First-principles data

Formula & Symmetry & Case & Functional & Remark & Result \\
\hline
Ag2 Pd5 Pt1 & P2/m, #10 & - & optB86b-vdW+SOC & - & N(E) within ~0.2 eV of EF 1.333 states/eV per atom \\
Mg1 Rb2 S4 Si1 & I-42m, #121 & - & DFT (PBEsol) & - & formation energy per atom -1.19 eV atom⁻¹ \\
B1 In3 N4 & P-43m, #215 & at a pressure of 3 GPa & DFT-LDA & - & average volume per atom 11.9 Å³ per atom \\
B1 Ga3 P4 & Amm2, #38 & - & M08-SO & - & calculated E_gap 3.35 eV \\
Br1 Hf1 I1 Se2 & C2, #5 & - & r2SCAN+D3(BJ) & - & conduction-band effective mass 0.69 m_0 \\
SrAlSi & I41md & - & DFT (PBEsol) & - & basal-plane resistivity due to electron-phonon scattering at 300 K 65.12 μΩ-cm; phonon-limited resistivity along the c axis at 300 K 72.86 μΩ-cm; λe-ph 0.801; electron mean free path at 300 K 3.148 nm \\
BaCaZnAu2 & I-4m2 & - & PET-OMAD-S (machine-learned potential) & - & bulk modulus B 48 GPa \\
SnGeBi2Te5 & R3m & - & r2SCAN+rVV10 & doubtful & conduction-band effective mass 0.45 m_0 \\
B2 NiAl & Pm-3m, #221 & - & PBEsol+DMFT & - & largest lasting magnetic moment of any d shell in the paramagnetic regime 0.049 μB; highest instantaneous on-site magnetic moment of the d electrons 0.931 μB; mass enhancement factor 1.160 \\
Cd1 Hg1 S4 Zn2 & R3m, #160 & - & SevenNet-0 (machine-learned potential) & - & formation energy per atom -0.57 eV atom⁻¹ \\
Ga1 In3 N2 P1 Sb1 & Cm, #8 & - & DFT (r2SCAN) & - & average volume per atom 20.8 Å³ per atom \\
Ta2TiSi2C5 & P3m1 & -1.5% biaxial strain in the (11-20) plane & DFT (r2SCAN) & - & lowest optical phonon frequency at Γ (imaginary shown as negative) 55.67 cm^-1 \\
As2 Cd2 Ra1 & P-3m1, #164 & - & DFT (PBEsol) & doubtful: the gap is so narrow that the bands may be crossed or inverted & calculated E_gap 0.04 eV \\
Br2 Cl1 Li3 & Imm2, #44 & - & DFT (PBEsol) & - & εs 4.8 \\
Ca2 Ga1 Zn1 & Fm-3m, #225 & - & PET-OMat-S (machine-learned potential) & - & average volume per atom 24.9 Å³ per atom \\
O2 Sr1 & Immm, #71 & - & DFT-LDA & - & E − E(C2/c) 21.84 meV atom⁻¹ \\